DFT results

crystal & space group & system & method & remark & result \\
\hline
monoclinic Co₂Pt & Cm & - & LDA & - & total magnetic moment per atom 1.23 μB per atom \\
monoclinic Ti₄Co₂LiIn₄ & P2/m & - & PBEsol+DMFT & - & max. long-lived d moment (PM state) 0.187 μ_B; largest instantaneous d-electron local moment 1.656 μ_B; m*/m_band 1.221 \\
orthorhombic Pd₂AuSn & Pmmm & - & PET-MAD-S 1.6 (machine-learned potential) & - & E_f -0.34 eV/atom \\
MgHfPb2O6 & F-43m & - & AM05 & doubtful & hole eff. mass (directional harmonic avg.) 1.679 mₑ \\
BaRuAs & P4/nmm & - & rVV10+SOC & - & electronic DOS in a window of about ±0.2 eV centered on the Fermi energy 0.754 states/eV per atom \\
orthorhombic Ca₄ZnCu₅Ga₂ & Amm2 & - & HSE06 & - & theoretical energy gap 0.00 eV \\
CsKCa2Sb2 & P4mm & - & LDA+SOC & - & hole eff. mass (directional harmonic avg.) 0.743 mₑ; G_VRH 8.75 GPa; aggregate Young's modulus Y (VRH) 23.15 GPa; c11 41.63 GPa; c12 7.40 GPa \\
Au4Ga4TeSe7 & Pm & - & SevenNet-l3i5 (machine-learned potential) & - & B0 19 GPa \\
tetragonal TaV₆ & I4/mmm & - & PET-MAD-S 1.6 (machine-learned potential) & - & E_f 0.01 eV/atom \\
monoclinic PdAgF₄ & C2/m & - & PBEsol & - & average volume per atom 14.4 Å³/atom \\
trigonal LiHf₂Cl₆ & P3̄1m & at a pressure of 0.5 GPa & r²SCAN & - & volumetric strain -1.357 % \\
Ti3TaCd2C2 & P3m1 & - & r²SCAN & - & mass density 7.912 g/cc; avg. NN distance rNN 2.349 Å; a-axis lattice constant 3.102 Å; c 14.44 Å; average of the 12 shortest interatomic distances from the Cd site 3.075 Å \\
monoclinic Sr₆AsP₂At₃ & C2/m & under uniaxial strain of -2% in the [100] direction & PBEsol & doubtful & conduction-band effective mass 0.41 mₑ \\
cubic Nb₃Ru & Pm3̄n & - & TASK & - & reflectivity at 589 nm 64.59 %; RI at 589 nm 4.272; extinction coefficient κ (λ = 589 nm) 4.524; RI at 193 nm 1.393; extinction coefficient κ (λ = 193 nm) 2.869 \\
Sc3In3HfSe8 & R-3m & - & MACE-MPA-0 (machine-learned potential) & - & frequency of the lowest Γ-point optical mode (negative values denote imaginary frequencies) 35.14 cm^-1 \\
β-Nb₂C & P3̄1m & at a pressure of 3 GPa & PET-OMat-S (machine-learned potential) & - & average volume per atom 14.1 Å³/atom \\
Zr2WSi2 & P4/mbm & - & rev-vdW-DF2 & - & electronic DOS in a window of about ±0.2 eV centered on the Fermi energy 0.342 states/eV per atom \\
Sc4AgNi2Zn & R-3m & - & WC & - & electronic DOS in a window of about ±0.2 eV centered on the Fermi energy 0.763 states/eV per atom \\
hexagonal Kr & P6₃/mmc & - & SCAN+rVV10 & - & ΔE vs. FCC -0.31 meV atom⁻¹ \\
monoclinic Pb₅HgSe₆ & C2/m & - & PBEsol & doubtful: the gap is so narrow that the bands may be crossed or inverted & theoretical direct band gap 0.577 eV \\
tetragonal Co₄IrNiAl₆ & P4mm & - & r²SCAN+rVV10 & doubtful & average volume per atom 11.8 Å³/atom \\
tetragonal LaTaO₄ & I4₁/amd & - & DD-r²SCANH & - & theoretical direct band gap 7.301 eV \\
rhombohedral KAg₂BiCl₆ & R3̄ & - & PET-MAD-S 1.6 (machine-learned potential) & - & frequency of the lowest Γ-point optical mode (negative values denote imaginary frequencies) 33.40 cm^-1 \\
trigonal Ho₂CN₂O₂ & P3̄m1 & at a pressure of 20 GPa & HSE06 & - & conduction-band effective mass 0.71 mₑ \\